- wurtzite Al0.67Sc0.33N with Mg on 12.5% of the cation sites and compensating vacancies on 4.17% of the N sites, stress-free, one quasi-random Al26Sc16Mg6N46 cell, uniform polarization reversal through the layered hexagonal structure: DFT-r2SCAN (remark: not checked against measurements) energy of the reversed state relative to the start, with the dopants left in place 14.0 meV per formula unit
- OH adsorbed on bare β-Ga2O3(010), coverage 0.73 per nm², intact: r2SCAN+rVV10 (remark: the gap nearly closes, so it's sensitive to the cell and method; the surface is metastable, as it has a lower form) shortest bond from adsorbate O to surface Ga 1.93 Å, largest change in O-H bond length on adsorption -0.002 Å
- tantalum disilicide in P6422, no. 181, (11-21) slab, outer planes as cut: Si/TaSi/TaSi2/TaSi at depths of 0.0/0.1/0.4/0.8 Å: r2SCAN+rVV10//rev-vdW-DF2 (remark: not checked against measurements) surface energy 2.4 J/m2
- aluminum in Fm-3m, no. 225: RPBE on rescaled r2SCAN geometries (remark: not checked against measurements) bulk ballistic conductance per area at 300 K (along [1-10]) 1.44 ×10¹⁵ S/m²